bare W(110), reaction MoOCl4 → MoOCl3* + Cl* at a full inhibitor layer of butanethiol (bound by BuSH → C4H9* + S* + ½ H2; 2.7 per nm²), less one molecule per cell,, 1.48 nm² cell by r2SCAN+rVV10 => Bader charge of the reacting W atom at the transition state 0.46 e, Bader charge of the reacting Mo atom at the transition state 1.20 e, Bader charge of the reacting Cl atom at the transition state -0.63 e